Simulation summary

Zinc replacing gallium (ZnGa) in Al3 As2 Ga1 P1 Sb1 [No. 6] (1 out of 4) was studied in PBEsol, where its a-axis lattice constant equals 7.058 Å, its unit-cell parameter b equals 3.991 Å, its unit cell dimension c equals 7.096 Å, its average distance from the dopant site to its 4 nearest neighbors equals 2.480 Å and its lattice volume change on a per-atom basis equals -0.472 %.
Within HSE06, the (10-10) surface of ScInN2 [R-3m] (3.8 Å film) is found to have a theoretical Eg^dir of 1.240 eV.
Within PBE, boron replacing carbon (BC) (site 1 of 2) in C3 Ge1 Si4 [No. 38] (16.7% B-doped) is found to have an average DOS within approximately ±0.4 eV of the Fermi level of 0.106 states/eV per atom.
Within HSE06@PBE, an Ag2 C1 O3(001) slab [No. 11] (thickness t = 14.8 Å) is found to have an ionization energy of 7.39 eV.
Within PBE, Sn3Ge2Si11 [Cm] is found to have an a-axis lattice constant of 6.997 Å, a unit-cell parameter b of 4.039 Å and a unit cell dimension c of 26.63 Å.
Within optB88-vdW, Na1 Rb1 S3 [No. 36] is found to have a volume per atom of 27.4 Å³ per atom.
Within HSE06@PBE, Cs2TeSe4 [C2/m] is found to have a theoretical energy band gap of 1.52 eV.
Neutral germanium on the titanium site (Ge_Ti) in Ge2 Si2 Ti1 V1 [No. 22] (cell size N_atoms = 36) was studied in PBEsol, where its average DOS within approximately ±0.4 eV of the Fermi level equals 0.426 states/eV per atom.